{"formula": "tetragonal Ta2V2Si4AsP3", "sg": "I4mm, tetragonal", "xc": "DFT (r2SCAN)", "DOS near E_F (about ±0.4 eV) [states/eV per atom]": 0.231, "excess enthalpy over a mechanical mixture of P4mm TaVSi2As2 and P4mm TaVSi2P2 [meV atom⁻¹]": 17.50}
{"formula": "monoclinic Rb2Te5", "sg": "C2/m, monoclinic", "case": "(110) slab, 6.7 Å film", "xc": "rMS-RPBEl", "remark": "doubtful: it includes the strain energy of another functional's geometry", "E_surf [J m⁻²]": 0.05}
{"formula": "tetragonal HfZrAg", "sg": "P4/nmm, tetragonal", "case": "(100) slab, 7.7 Å film", "xc": "DFT (r2SCAN)", "workfunction [eV]": 3.41}
{"formula": "trigonal Sn4PtS9Se", "sg": "P3m1, trigonal", "case": "neutral tin-on-sulfur antisite (site 5 of 9), 45-atom cell, from the pure elements", "xc": "PET-OMat-S+D3(BJ) (machine-learned potential)", "energy of formation [eV]": 1.64}
{"formula": "tetragonal Mg2Pt", "sg": "I4/mcm, tetragonal", "case": "(101) slab, 10.5 Å film", "xc": "r2SCAN+SOC", "remark": "doubtful", "DOS near E_F (about ±0.2 eV) [states/eV per atom]": 0.384}
{"formula": "triclinic Zr3TiNb2N6", "sg": "P1, triclinic", "case": "neutral vacancy on the zirconium sublattice (site 3 of 3), 24-atom cell, from the pure elements", "xc": "SevenNet-0 (machine-learned potential)", "energy of formation [eV]": 2.56}
{"formula": "In3Al5P8", "sg": "R3m", "case": "Si substituting for P (site 1 of 8), 1 in 24", "xc": "DFT (r2SCAN)", "energy of substitution [eV]": 2.24}
{"formula": "monoclinic Mg2V2O7", "sg": "C2/c, monoclinic", "case": "neutral vacancy on the oxygen sublattice (site 3 of 4), 44-atom cell", "xc": "DFT-PBEsol", "remark": "doubtful: the result may have an error that comes from the set-up or the analysis", "largest single-site spin moment (m_max) [μ_B]": 0.884}
{"formula": "tetragonal Fe3Co4Ni5", "sg": "P-4m2, tetragonal", "xc": "BEEF-vdW", "DOS near E_F (about ±0.4 eV) [states/eV per atom]": 0.834, "DOS spin polarization near E_F [%]": -52.14, "largest single-site spin moment (m_max) [μ_B]": 2.705}
{"formula": "vacancy-ordered double perovskite Rb2SnCl6", "sg": "Fm-3m, cubic", "case": "barium substituting for rubidium, 1 in 8", "xc": "DFT-PBEsol", "energy of substitution [eV]": -1.57}
{"formula": "tetragonal Cu2NiAsS4", "sg": "I-42m, tetragonal", "case": "(100) slab, 7.8 Å film", "xc": "DFT-PBEsol", "E_surf [J m⁻²]": 0.59}
{"formula": "tetragonal BaPt2Al2", "sg": "I4/mmm, tetragonal", "case": "palladium substituting for platinum, 10% Pd", "xc": "DFT-PBEsol", "DOS near E_F (about ±0.4 eV) [states/eV per atom]": 0.512}